Simulation summary

ωB97M-V//ωB97X-D3(BJ) run on gaseous Pt(MeCp)Me2(NH2), name: amidodimethyl(methylcyclopentadienyl)platinum finished: energy of the optimised cation relative to the vertically ionised molecule = -1.15 eV